DFT results

Sr2Ti2O5 [P4/mmm], double counting: following, bands: r2scan, kelvin: 600, wavelength: 633 by r2SCAN+DMFT at 600 K with no U on the anions, paramagnetic → DMFT energy of the lowest plasmon for the most conductive or the average polarisation 2.32 eV
Ra₂PbTiO₆ [Fm-3m] by r2SCAN, averaged at 300 K, over all directions → average hole effective mass 2.08 m_0
Ag2ZnPtO4 [P-31m] by DFT-HSE06 → formation energy from the elements -0.61 eV per atom
MoTc₄BeSi₂ [I4/mcm] by DFT-r2SCAN → G 120 GPa, E 314 GPa
CdZnSeS [R3m] by DFT-HSE06 → volume per atom 24.3 Å3/atom
W₈CuAl₅ [P4/mmm] by DFT-r2SCAN → bulk modulus B 212 GPa
LuBiCl6 [C2] by DFT-PBEsol → formation energy from the elements -1.67 eV per atom
WBO₄ [I4₁/amd] by DFT-r2SCAN → net spin moment 0.00 μB/atom
LiPtTe₂ [P-3m1] by r2SCAN+rVV10, for the best-conducting or the mean polarisation (remark: above a zero of ε1 at 1.70 eV that is too damped to count) → lowest plasmon energy for the electric field along the most conductive direction or averaged over directions 18.32 eV
PdAs₂Se₂ [R-3m] by r2SCAN+rVV10 → volume per atom 20.6 Å3/atom
Cd₂GeTe₄ [I-4] by DFT-HSE06 → computed smallest direct band-gap energy E_g,dir 1.29 eV
LiAlGeSi₆As₂ [P3m1] by DFT-r2SCAN → crystallographic density D_x 3.03 g/cc, decomposition energy ΔE_d (compound minus competing phases) 56 meV per atom, atomization energy per atom 4.07 eV per atom